Computed values

| formula | symmetry | case | functional | remark | result |
|---|---|---|---|---|---|
| Pt4S2Se5Te | P3m1 | +1.5% biaxial strain in the (0001) plane, other dimensions held | HSE06+D3(BJ) | doubtful: it relaxed to a cell whose proportions differ from the given one's by over 8% | electronic density of states near the Fermi level (within about 0.4 eV) 0.208 states/eV per atom; strain energy 7.572 meV atom⁻¹; direction-averaged in-plane stress σ_ip (positive for tension) 4.174 GPa |
| La-Cu-Au-Ga compound La6CuAuGa4 | I4/mmm, #139 | - | DFT-r2SCAN | - | electronic density of states near the Fermi level (within about 0.4 eV) 0.778 states/eV per atom; ω_max(Γ) of the simulation cell 149.3 cm⁻¹; La3AuGa2–La3CuGa2 mixing energy (P4/mmm endmembers as reference) 2.738 meV atom⁻¹ |